HZO (HfZrO4) (Pc), zirconium–oxygen divacancy, O site, 1 Hf + 2 Zr neighbours at a mean 2.11 Å, net moment 1 μB at charge +1 and 0 μB at charge 0, metastable form at charge +1; DFT (r2SCAN) (remark: the host also self-traps holes; such energies were too low in their lab check); E_abs for hole photoemission to the valence band from q = +1 (vertical) 1.46 eV